DFT results

Compound & Case & Method & Remark & Result \\
\hline
F-43m AlP containing 7.6×10²⁰ cm⁻³ of Mg_Al defects (3.12% of Al sites) & periodic charge-neutral doping, pristine r2SCAN lattice constants, SOC not included & HSE06 on r²SCAN geometries & not checked against measurements & shift of the valence band maximum on doping, referenced to the host atomic cores 0.107 eV; retained spectral weight at the valence band maximum (VBM) 91 %; Mg-projected weight of the valence-band edge 0.9 %; ΔE$_{CBM}$ (doped minus undoped, host cores aligned) 0.049 eV; fraction of spectral weight preserved at the conduction band edge 99 %; Mg share of the CB edge 0.5 % \\
F-43m ZnSe containing 3.4×10²⁰ cm⁻³ of Ga_Zn defects (1.56% of Zn sites) & periodic charge-neutral doping, pristine r2SCAN lattice constants, SOC not included & LAK on r²SCAN geometries & not checked against measurements; its carriers are neither clearly free nor bound & shift of the valence band maximum on doping, referenced to the host atomic cores -0.013 eV; retained spectral weight at the valence band maximum (VBM) 99 %; Ga-projected weight of the valence-band edge 0.1 %; exchange splitting of the valence band maximum (minority minus majority spin) 0.004 eV \\
InN (hexagonal, P63mc) with 6.25% Si occupancy on the In site (2.0×10²¹ cm⁻³) & periodic charge-neutral doping, pristine r2SCAN lattice constants, SOC not included & r2SCAN meta-GGA & not checked against measurements & shift of the valence band maximum on doping, referenced to the host atomic cores -0.037 eV; retained spectral weight at the valence band maximum (VBM) 77 %; Si-projected weight of the valence-band edge 0.2 % \\
F-43m InSb containing 4.5×10²⁰ cm⁻³ of Sc_In defects (3.12% of In sites) & periodic dopant array, charge state q = 0, cell fixed to the undoped r2SCAN+rVV10 lattice, no SOC & r2SCAN meta-GGA & not checked against measurements & shift of the valence band maximum on doping, referenced to the host atomic cores -0.077 eV; retained spectral weight at the valence band maximum (VBM) 94 %; Sc-projected weight of the valence-band edge 3.5 %; ΔE$_{CBM}$ (doped minus undoped, host cores aligned) 0.090 eV; fraction of spectral weight preserved at the conduction band edge 93 %; Sc share of the CB edge 0.3 % \\
crystalline GaP (F-43m) containing 6.25 C_Ga impurities per hundred Ga sites (1.5×10²¹ cm⁻³) & periodic charge-neutral doping, pristine r2SCAN lattice constants, SOC not included & r2SCAN meta-GGA & not checked against measurements & shift of the valence band maximum on doping, referenced to the host atomic cores -0.057 eV; retained spectral weight at the valence band maximum (VBM) 92 %; C-projected weight of the valence-band edge 0.9 % \\
AlP (F-43m) with Sn on 6.25% of the Al sites (1.5×10²¹ cm⁻³) & periodic array of neutral dopants, at the undoped r2SCAN lattice, no spin-orbit coupling & r2SCAN meta-GGA & not checked against measurements & shift of the valence band maximum on doping, referenced to the host atomic cores -0.074 eV; retained spectral weight at the valence band maximum (VBM) 98 %; Sn-projected weight of the valence-band edge 1.6 %; ΔE$_{CBM}$ (doped minus undoped, host cores aligned) -0.098 eV; fraction of spectral weight preserved at the conduction band edge 99 %; Sn share of the CB edge 8.3 % \\
F-43m SiGe containing 3.7×10²⁰ cm⁻³ of Pb_Ge defects (1.56% of Ge sites) & ordered-alloy model without spin-orbit coupling, periodic arrangement of neutral dopant atoms, undoped bulk r2SCAN cell dimensions & HSE06 on r²SCAN geometries & not checked against measurements & shift of the valence band maximum on doping, referenced to the host atomic cores 0.028 eV; retained spectral weight at the valence band maximum (VBM) 98 %; Pb-projected weight of the valence-band edge 2.1 %; ΔE$_{CBM}$ (doped minus undoped, host cores aligned) -0.001 eV; fraction of spectral weight preserved at the conduction band edge 99 %; Pb share of the CB edge 1.0 % \\
crystalline AlAs (F-43m) containing 6.25 Si_Al impurities per hundred Al sites (1.4×10²¹ cm⁻³) & periodic charge-neutral doping, pristine r2SCAN lattice constants, SOC not included & LAK on r²SCAN geometries & not checked against measurements & shift of the valence band maximum on doping, referenced to the host atomic cores -0.059 eV; retained spectral weight at the valence band maximum (VBM) 98 %; Si-projected weight of the valence-band edge 0.8 %; ΔE$_{CBM}$ (doped minus undoped, host cores aligned) -0.095 eV; fraction of spectral weight preserved at the conduction band edge 98 %; Si share of the CB edge 7.9 % \\
2H-MoS$_2$ (space group P63/mmc) with W replacing 4.17% of the Mo atoms (7.7×10²⁰ cm⁻³) & periodically doped bulk layered solid, neutral dopants, cell held at the pristine r2SCAN+rVV10 size and shape, no spin-orbit interaction & LAK on r²SCAN+rVV10 geometries & not checked against measurements & shift of the valence band maximum on doping, referenced to the host atomic cores 0.002 eV; retained spectral weight at the valence band maximum (VBM) 100 %; W-projected weight of the valence-band edge 2.0 %; ΔE$_{CBM}$ (doped minus undoped, host cores aligned) 0.003 eV; fraction of spectral weight preserved at the conduction band edge 97 %; W share of the CB edge 0.6 % \\
GaN (P63mc) with Hf on 2.78% of the Ga sites (1.2×10²¹ cm⁻³) & periodic array of neutral dopants, at the undoped r2SCAN lattice, no spin-orbit coupling & TASK on r²SCAN geometries & not checked against measurements & shift of the valence band maximum on doping, referenced to the host atomic cores -0.077 eV; retained spectral weight at the valence band maximum (VBM) 92 %; Hf-projected weight of the valence-band edge 0.4 %; ΔE$_{CBM}$ (doped minus undoped, host cores aligned) -0.042 eV; fraction of spectral weight preserved at the conduction band edge 99 %; Hf share of the CB edge 0.6 % \\
crystalline GaAs (F-43m) containing 6.25 Zr_Ga impurities per hundred Ga sites (1.4×10²¹ cm⁻³) & periodic charge-neutral doping, pristine r2SCAN lattice constants, SOC not included & TASK on r²SCAN geometries & not checked against measurements & shift of the valence band maximum on doping, referenced to the host atomic cores -0.201 eV; retained spectral weight at the valence band maximum (VBM) 90 %; Zr-projected weight of the valence-band edge 5.1 %; exchange splitting of the valence band maximum (minority minus majority spin) 0.034 eV; ΔE$_{CBM}$ (doped minus undoped, host cores aligned) 0.136 eV; fraction of spectral weight preserved at the conduction band edge 86 % \\
F-43m ZnTe containing 5.6×10²⁰ cm⁻³ of Li_Zn defects (3.12% of Zn sites) & periodic dopant array, charge state q = 0, cell fixed to the undoped r2SCAN+rVV10 lattice, no SOC & TASK on r²SCAN geometries & not checked against measurements & shift of the valence band maximum on doping, referenced to the host atomic cores 0.038 eV; retained spectral weight at the valence band maximum (VBM) 99 %; Li-projected weight of the valence-band edge 0.2 %; ΔE$_{CBM}$ (doped minus undoped, host cores aligned) 0.053 eV; fraction of spectral weight preserved at the conduction band edge 92 %; Li share of the CB edge 0.0 % \\
α-Ga$_2$O$_3$ (R-3c) doped with Mo on 3.12% of the Ga sites (1.3×10²¹ cm⁻³) & periodic charge-neutral doping, pristine r2SCAN lattice constants, SOC not included & LAK on r²SCAN geometries & not checked against measurements & shift of the valence band maximum on doping, referenced to the host atomic cores -0.032 eV; retained spectral weight at the valence band maximum (VBM) 96 %; Mo-projected weight of the valence-band edge 0.1 %; exchange splitting of the valence band maximum (minority minus majority spin) 0.011 eV; ΔE$_{CBM}$ (doped minus undoped, host cores aligned) 0.103 eV; fraction of spectral weight preserved at the conduction band edge 97 % \\
F-43m ZnTe containing 2.8×10²⁰ cm⁻³ of Ga_Zn defects (1.56% of Zn sites) & periodic dopant array, charge state q = 0, cell fixed to the undoped r2SCAN+rVV10 lattice, no SOC & LAK on r²SCAN geometries & not checked against measurements & shift of the valence band maximum on doping, referenced to the host atomic cores -0.005 eV; retained spectral weight at the valence band maximum (VBM) 100 %; Ga-projected weight of the valence-band edge 0.1 %; exchange splitting of the valence band maximum (minority minus majority spin) 0.005 eV \\
HfS2 (P-3m1) with Re on 2.08% of the Hf sites (3.1×10²⁰ cm⁻³) & bulk layered crystal, periodic array of neutral dopants, at the undoped r2SCAN+rVV10 lattice, no spin-orbit coupling & LAK on r²SCAN+rVV10 geometries & not checked against measurements & shift of the valence band maximum on doping, referenced to the host atomic cores 0.000 eV; retained spectral weight at the valence band maximum (VBM) 100 %; Re-projected weight of the valence-band edge 0.1 %; exchange splitting of the valence band maximum (minority minus majority spin) 0.005 eV; ΔE$_{CBM}$ (doped minus undoped, host cores aligned) -0.017 eV; fraction of spectral weight preserved at the conduction band edge 72 % \\
2H-CdSe (P6₃mc) with Cl substituting for 2.78% of the Se, 4.9×10²⁰ cm⁻³ & periodic dopant array, charge state q = 0, cell fixed to the undoped r2SCAN+rVV10 lattice, no SOC & LAK on r²SCAN geometries & not checked against measurements & shift of the valence band maximum on doping, referenced to the host atomic cores -0.036 eV; retained spectral weight at the valence band maximum (VBM) 94 %; Cl-projected weight of the valence-band edge 0.2 %; ΔE$_{CBM}$ (doped minus undoped, host cores aligned) -0.075 eV; fraction of spectral weight preserved at the conduction band edge 99 %; Cl share of the CB edge 1.0 % \\